PET-OMAD-S (machine-learned potential) predicts that CdHg3Ge2Si2P8 [C2] has a volume of 21.8 Å³/atom.